DFT results

WC run on CdTi2Mo (P4/mmm), on the lattice of MgTi2Mo finished: density of states within about 0.2 eV of the Fermi level = 0.967 states/eV per atom, mean Fermi velocity = 2.973 10⁵ m/s
GGA-PBEsol run on Al2 Co7 (P-3m1, #164) finished: volume = 11 Å³/atom
GGA-PBEsol run on Mg3Zn2Te5 (I-4m2), +2.25% uniaxial strain along [001] finished: energy relative to the unstrained cell = 1.489 meV/atom, uniaxial stress, positive in tension = 0.704 GPa
r²SCAN run on B1 Ga1 In1 Sb3 (Cc, #9) (remark: without LO-TO splitting) finished: top optical phonon = 522 cm-1